## ZrMnGe2 (P4/nmm)
DFT (r2SCAN) results
Im ε_inter at ħω = 3 eV: 17
Im ε_inter at ħω = 5 eV: 12

## Zn9Rh2Sr (#141)
DFT (r2SCAN) results
Re εr at 633 nm wavelength: -7.8
imaginary relative permittivity (2nk) at 633 nm: 16

## InNpCl5 (C2/c)
r2SCAN+U results
net spin moment: 0.43 μ_B/atom

## PtMgSi (#62)
DFT (r2SCAN) results
formation energy from the elements: -0.77 eV per atom

## ThCrB4 (Pbam)
DFT (r2SCAN) results
L* (CIELAB colour): 72
a*: -1
CIELAB b*: 3
CIELAB chroma C*: 3

## LaCuFeO4(O2) (P1)
hybrid DFT (HSE06) results
calculated direct band gap: 2.35 eV

## C12H13NO3RuSi (#2)
r2SCAN+rVV10 results
n-type DOS effective mass: 7.5 m0
conduction band effective density of states Nc at 300 K: 5.2e+20 per cm³
energy separation to the next conduction band: 0.06 eV
effective mass of a hole (m*h): 13 m0
hole DOS mass mdh: 8.5 m0
effective density of states in the valence band at 300 K: 6.2e+20 per cm³

## RhPtGe2 (P21/m)
DFT (r2SCAN) results
Im ε_inter at ħω = 0.5 eV: 4.6
Im ε_inter at ħω = 0.75 eV: 8.0
Im ε_inter at ħω = 1 eV: 15
Im ε_inter at ħω = 1.25 eV: 17
Im ε_inter at ħω = 1.5 eV: 21
Im ε_inter at ħω = 2 eV: 21

## Rb4Mn3SnCl12 (Im-3m)
r2SCAN+U+rVV10 results
average Bader volume per Rb atom: 29.3 Å³
average Bader volume per Mn atom: 11.2 Å³
average Bader volume per Sn atom: 19.5 Å³
average Bader volume per Cl atom: 31.4 Å³

## Al2Ni2Ca (#129)
DFT (r2SCAN) results
formation energy from the elements: -0.41 eV per atom

## SnIn2Y5 (#140)
DFT (r2SCAN) results
Fermi-level DOS including spin-orbit effects: 0.77 per eV per atom

## Ca6Sr3Ba2 (#71)
DFT (r2SCAN) results
net spin moment: 0.00 μ_B/atom

## HgFr2I2Cl2 (#11)
r2SCAN+rVV10 results
average Bader volume per Fr atom: 43.1 Å³
average Bader volume per Hg atom: 25.8 Å³
average Bader volume per I atom: 55.1 Å³
average Bader volume per Cl atom: 34.2 Å³

## ErNd2K3O6 (#12)
r2SCAN shifted to the HSE06 gap results
remark: 4f levels left out
direct absorption onset at α = 1 μm⁻¹: 5.36 eV
calculated absorption edge offset above Eg: 0.12 eV
direct absorption onset at α = 10 μm⁻¹: 5.59 eV
optical absorption coefficient for vertical transitions at a wavelength of 589 nm: 0.00 per μm
η_max of an ideal 0.5 μm thick solar cell (direct transitions only): 0.0 %

## Ti2Zr2GeSi (#99)
DFT (r2SCAN) results
ρλ figure of merit along the worst transport axis: 31.8 ×10⁻¹⁶ Ω m²
current spin polarization: 13 %

## SnAs4S7 (P21/m)
r2SCAN+rVV10 results
mh at 23° to the (100) plane normal: 0.20 m0
hole effective mass along the b axis: 0.35 m0
hole effective mass along a direction 9° from [10−1]: 0.69 m0

## AlMg2Si2 (#127)
DFT (r2SCAN) results
NN Si–Si separation: 2.34 Å
nearest-neighbour bond length d(Al–Si): 2.57 Å
nearest-neighbour bond length d(Mg–Si): 2.76 Å

## Al3Zn2Hf3 (#63)
DFT (r2SCAN) results
formation energy from the elements: -0.39 eV per atom

## Bi2La4SeS (#74)
r2SCAN+rVV10 results
unscreened plasma energy of the conduction electrons: 2.86 eV
lowest-energy plasmon: 10.52 eV
solar-weighted absorptance of an optically thick sample: 64 %
visible transmittance T_vis at a film thickness of 10 nm: 48 %
hyperbolic bandwidth: 0.00 eV
absorptive part ε2 of the interband dielectric function averaged from 800 to 2500 nm: 7.6

## InPt2Hf2 (#127)
DFT (r2SCAN) results
σ_abs/V for a small spherical nanoparticle in water at λ = 400–700 nm: 15 μm²/μm³
σ_abs/V for a small spherical nanoparticle in water at λ = 700–1350 nm: 4.0 μm²/μm³

## Sc2SnS (R3m)
DFT (r2SCAN) results
per-atom electron population of the occupied Sc(3d) states: 2.0
barycentre of the filled part of the Sc 3d band referenced to the Fermi energy: -2.52 eV
per-atom electron population of the occupied Sn(5s) states: 1.5
barycentre of the filled part of the Sn 5s band referenced to the Fermi energy: -7.43 eV
per-atom electron population of the occupied Sn(5p) states: 2.9
barycentre of the filled part of the Sn 5p band referenced to the Fermi energy: -2.50 eV

## La3AgSn (C2/m)
DFT (r2SCAN) results
ωp: 2.08 eV
root-mean-square Fermi velocity: 2.49 ×10⁵ m/s
electrical resistivity times electron MFP: 30.4 ×10⁻¹⁶ Ω m²
ωp,min: 1.84 eV
largest principal plasma frequency: 2.27 eV
ρ0λ along the best axis: 25.7 ×10⁻¹⁶ Ω m²

## ZnRh3 (#65)
DFT (r2SCAN) results
Re εr at 633 nm wavelength: -24
imaginary relative permittivity (2nk) at 633 nm: 21

## CaTiS3 (P1)
DFT (r2SCAN) results
shear modulus: 18.2 GPa
Young's modulus of elasticity: 46.8 GPa
Poisson ratio: 0.28
ρ: 2.60 g/cm3
bulk modulus: 33.3 GPa
elastic anisotropy (universal index): 1.9

## Zn2Pt4TiMg (#123)
DFT (r2SCAN) results
ρλ figure of merit along the worst transport axis: 65.5 ×10⁻¹⁶ Ω m²

## IrTe8I5 (P-1)
hybrid DFT (HSE06) results
calculated energy gap: 1.36 eV

## Ni3Si2 (#62)
DFT (r2SCAN) results
σ_abs/V for a small spherical nanoparticle in water at λ = 400–700 nm: 23 μm²/μm³
σ_abs/V for a small spherical nanoparticle in water at λ = 700–1350 nm: 5.0 μm²/μm³

## Tl2Te3 (#15)
r2SCAN+rVV10 results
shear modulus: 10.6 GPa
Young's modulus of elasticity: 28.1 GPa
Poisson ratio: 0.32
ρ: 7.88 g/cm3
bulk modulus: 25.5 GPa
elastic anisotropy (universal index): 0.59
experiment: Tl2Te3 (monoclinic, Cc): density = 7.988 g/cm³ (X-ray density, X-ray diffraction)

## Au12Pd5Sr2 (#166)
DFT (r2SCAN) results
shear modulus: 32.7 GPa
Young's modulus of elasticity: 90.1 GPa
Poisson ratio: 0.38
ρ: 14.1 g/cm3
bulk modulus: 123 GPa
elastic anisotropy (universal index): 0.38

## PtTiS4 (C2/m)
r2SCAN+rVV10 results
me*: 0.52 m0

## IrK2F6 (#164)
DFT (r2SCAN) results
⟨q_Bader⟩(K): 0.92 e
⟨q_Bader⟩(Ir): 2.13 e
⟨q_Bader⟩(F): -0.66 e

## IrCu4Zn4 (I4/mmm)
DFT (r2SCAN) results
Im ε_inter at ħω = 3 eV: 9.8
Im ε_inter at ħω = 5 eV: 7.9